Computed values

rSCAN run on Al3InO4 (Amm2) finished: mean atomic volume = 13.9 Å^3/atom
PET-OMat-S (machine-learned potential) run on Co3Cu (P-6m2) finished: mean atomic volume = 11.1 Å^3/atom
DFT-PBEsol run on Sn2Pb2HgSe5 (Cm) (remark: doubtful: the cells may differ in a second way, such as a distortion that only some of them made, so their differences needn't come from the stated change) finished: mean atomic volume = 26.6 Å^3/atom
DFT-PBEsol run on AlBPSb (P3m1) finished: mean atomic volume = 19.3 Å^3/atom